Simulation summary

| compound | symmetry | functional | remark | energy of mixing from Pb3Ge5 and Pb3Si5 in the Pmm2 structure [meV/atom] |
|---|---|---|---|---|
| Pb3Si4Ge | Pm | r2SCAN+rVV10 | doubtful: it includes the strain energy of another functional's geometry | 11.10 |